First-principles data

At the r²SCAN level, an In atom (neighbours O at 2.07, 2.07, 2.11 and 2.20 Å; nearest metal Ga at 3.21 Å; 2.62 Å from the defect) at an O vacancy (charge +2; the missing O was bonded to 3 In; nearest metals In at 2.4 Å, In at 2.6 Å, In at 2.9 Å, Zn at 3.1 Å and In at 4.0 Å) in low-density non-crystalline InGaZnO₄ (mass density 4.75 g/cm³) (remark: such values missed their lab check, which had only other elements; a learned potential made the glass) shows a ¹¹⁵In quadrupolar coupling constant C_Q of 392 MHz and an EFG asymmetry parameter η of 0.69.